PET-OMAD-S (machine-learned potential) gives a two-dimensional structure of molybdenum ditelluride (MoTe2) (biaxial in-plane strain ε = +1.6%) an E_strained − E_unstrained of 5.501 meV/atom and a mean in-plane 2D stress (positive = tensile) of 1.470 N/m. MACE-MPA-0 (machine-learned potential) predicts that CaTiGe2O7 [C2] (-1% equibiaxial strain in (001)) has an E_strained − E_unstrained of 1.369 meV/atom and an average in-plane stress (tensile positive) of -1.717 GPa. PET-OMat-S (machine-learned potential) predicts that Al5P4Sb [R3m] (uniaxial strain ε = +0.75% along [0001]) has an E_strained − E_unstrained of 0.569 meV/atom and a uniaxial stress (+ tensile, − compressive) of 1.039 GPa. PET-OMat-S (machine-learned potential) predicts that Pb2Mg2SSe3 [P4mm] (+1.5% biaxial strain in the (110) plane) has an E_strained − E_unstrained of 3.558 meV/atom and an average in-plane stress (tensile positive) of 1.422 GPa.